According to DFT-r2SCAN, the (211) face of TiSbTe in P4/nmm (remark: perhaps lowered by a distortion) has a surface energy of 0.18 J/m².
At the DFT-r2SCAN level, GaPtLi₂ in P6₃/mmc shows a shear modulus of 23.3 GPa and a Young's modulus of 62.7 GPa.
According to DFT-r2SCAN, Al₂ZnNb in P4/mmm has an energy of formation of -0.34 eV per atom.
At the DFT-r2SCAN level, TaHf₃Si₄As₄ in P4mm shows a shear modulus of 93 GPa and a Young's modulus of 229 GPa.
According to DFT-HSE06, ordered CsIn₀.₅Ga₀.₅O₂ in I4̄ has a calculated least direct gap of 4.08 eV, a calculated band gap with spin-orbit coupling of 4.03 eV, a density of 5.47 g/cm³ and an energy above competing phases of 14 meV/atom.
According to r²SCAN+U, MoB₂O₆ in Pmn2₁ has a net moment of 0.00 μB per atom.
According to DFT-r2SCAN, Ti₃Sr₄GeO₁₂ in P4/mmm has a shear modulus of 125 GPa and a Young's modulus of 308 GPa.
According to r²SCAN+rVV10, Nb16Sn5C12 in P63/mmc has a volume of 13.7 Å³ per atom.